## PtZrSi (space group P63mc)
GGA-PBEsol results
ΔEf: -1.12 eV atom⁻¹

## MoRu2TiN4 (space group P-3m1), 9 GPa
GGA-PBEsol results
calculated band gap: 0.00 eV

## Al3Ga2Sc3P8 (space group Cmm2), (001) biaxial strain, ε = -0.8%
GGA-PBEsol results
strain energy Es: 0.787 meV atom⁻¹
half-trace of the in-plane stress tensor (compression negative): -0.675 GPa

## beryllium monoxide (space group P42/mnm), uniaxial ε_[100] = -3%, ε⊥ = 0
r2SCAN-L results
electron effective mass m*: 0.61 mₑ

## Lu2AlNbO7 (space group Cm)
HSE06@PBE results
calculated minimum direct band gap: 6.350 eV

## Ga2Ni4CdMg (space group Cmmm)
PBEsol+DMFT results
calculated band gap: 0.00 eV

## thallium(I) hexafluoroantimonate (space group R-3)
GGA-PBEsol results
directional harmonic mean hole mass ⟨1/mh*⟩⁻¹: 3.107 mₑ
VRH shear modulus G: 7.09 GPa
VRH Young's modulus: 18.65 GPa
ΔE (vs. R-3m phase): -1.06 meV atom⁻¹
isotropic aggregate VP: 2.162 km/s

## C20H14N2O8 (space group P-1), 2 GPa
HSE06+D3(BJ) results
calculated minimum direct band gap: 2.487 eV

## CH4N2Se (space group P-421m), (001) biaxial strain, ε = +3%
HSE06+D3 results
calculated band gap: 4.54 eV

## Mn2Na2NiO6 (space group R3)
HSE results
remark: doubtful: it includes the strain energy of another functional's geometry
ΔEf: -1.73 eV atom⁻¹

## Ti2Pt3S4Se6 (space group P3m1)
HSE06+D3(BJ) results
remark: doubtful: it includes the strain energy of another functional's geometry
ΔEf: -0.82 eV atom⁻¹

## Cu4As6N12O (space group I-43m), 6 GPa
r²SCAN results
volume per atom: 12.3 Å³/atom